Simulation summary

[DFT (r2SCAN)] Fe3Pt4Al [P4/mmm]: mass per unit volume = 14.41 g cm⁻³, energy relative to competing phases = 16 meV atom⁻¹, cohesive energy per atom = 5.56 eV atom⁻¹, Fermi-level density of states = 0.45 per eV per atom
[DFT (r2SCAN)] CaPbAl4O8 [Imm2], (101) surface: surface energy per unit area = 1.50 J/m²